Y2Pt2SiTe [R3m, #160], neutral missing yttrium atom (10-fold site), 24-atom supercell, referenced to the pure elements; GGA-PBE (remark: doubtful: it includes the strain energy of another functional's geometry); E_form: 2.8 eV
Hg2Zn3S2Se3 [Cm, #8], neutral missing mercury atom (next to 1 S and 3 Se), 30-atom supercell, referenced to the pure elements; GGA-PBEsol; E_form: 1.4 eV
BaSr2Hf3O9 [P4/mmm, #123], neutral missing strontium atom, 30-atom supercell, referenced to the pure elements; LDA (remark: doubtful: it includes the strain energy of another functional's geometry); E_form: 9.5 eV
Be2YNbSi2 [P-3m1], neutral Y vacancy, 24-atom cell, from the pure elements; r²SCAN; E_form: 5.0 eV
luzonite-type Ga3InP4 [P-43m], neutral Ga vacancy, 32-atom cell, from the pure elements; GGA-PBEsol; E_form: 4.2 eV
WMo3Se2Te6, neutral W-on-Te antisite (site 5 of 6) in a sheet, 24-atom cell, from the pure elements; rVV10; E_form: 3.9 eV
Zr2Ge2PCl [P4mm, #99], neutral chlorine on the germanium site, 24-atom supercell, referenced to the pure elements; PET-MAD-S 1.6 (machine-learned potential); E_form: 1.0 eV
WCrSi4 [C2/m, #12], neutral interstitial oxygen, 36-atom supercell, referenced to the pure elements; r²SCAN (remark: doubtful: it includes the strain energy of another functional's geometry); E_form: 1.7 eV
2H-molybdenum disulfide, neutral missing sulfur atom, +1.5% biaxial (0001) strain, 24-atom supercell, S-rich conditions; LDA (remark: doubtful: it includes the strain energy of another functional's geometry); E_form: 3.7 eV
beta-silicon nitride, neutral interstitial hydrogen, supercell of 28 atoms, under nitrogen-rich conditions; MACE-MPA-0 (machine-learned potential); E_form: 0.2 eV
Nb2S2SeTe [P3m1, #156], neutral missing selenium atom, 24-atom supercell, referenced to the pure elements; PBE+D3(BJ); E_form: 2.6 eV
silica [P1, #1], neutral interstitial fluorine, supercell of 24 atoms, under oxygen-rich conditions; GGA-PBEsol; E_form: -0.1 eV
WMo2ReS8 [Pmm2, #25], neutral tungsten on the molybdenum site (site 2 of 2), 24-atom supercell, referenced to the pure elements; PBE+D3(BJ) (remark: doubtful: the cells may differ in a second way, such as a distortion that only some of them made, so their differences needn't come from the stated change); E_form: 0.0 eV
WSSe [P3m1, #156], neutral missing tungsten atom (site 1 of 4), 36-atom supercell, referenced to the pure elements; PET-OMat-S+D3(BJ) (machine-learned potential); E_form: 4.9 eV
Ca3Ag3P2As [P31m, #157], neutral missing calcium atom, 27-atom supercell, referenced to the pure elements; GGA-PBEsol; E_form: 3.7 eV
BN, neutral N vacancy in a sheet, 32-atom cell, N-rich; r²SCAN; E_form: 8.2 eV
Ga2Al3As5 [Cm, #8], neutral interstitial fluorine, 30-atom supercell, referenced to the pure elements; r²SCAN (remark: doubtful); E_form: -2.5 eV
bismuth selenide [Pnma, #62], neutral bismuth on the selenium site (site 2 of 3), supercell of 40 atoms, under bismuth-rich conditions; r2SCAN+D4 (remark: doubtful: it includes the strain energy of another functional's geometry); E_form: 1.3 eV
Al2Se2ClBr [Pmm2], neutral Li interstitial, under -1.2% of biaxial strain in the (001) plane (on the ordered crystal's own axes), 24-atom cell, from the pure elements; GGA-PBE (remark: doubtful: it includes the strain energy of another functional's geometry); E_form: -0.3 eV
Be4CuCd [F-43m, #216], neutral missing copper atom, 24-atom supercell, referenced to the pure elements; r²SCAN (remark: doubtful: it includes the strain energy of another functional's geometry); E_form: 1.0 eV
rhombohedral B13C2, neutral carbon on the boron site (next to 5 B and 1 C), supercell of 30 atoms, under carbon-rich conditions; r²SCAN; E_form: 0.0 eV
BaZnBO3F [P-6, #174], neutral missing oxygen atom, 28-atom supercell, referenced to the pure elements; SevenNet-0 (machine-learned potential); E_form: 5.4 eV
Ge4SSeTe2 [Pm, #6], neutral missing tellurium atom (site 1 of 2), 32-atom supercell, referenced to the pure elements; rVV10; E_form: 1.8 eV
Sc2AuGaTe5 [P3m1], neutral Te vacancy (site 3 of 5), 36-atom cell, from the pure elements; GGA-PBE (remark: doubtful: it includes the strain energy of another functional's geometry); E_form: 1.4 eV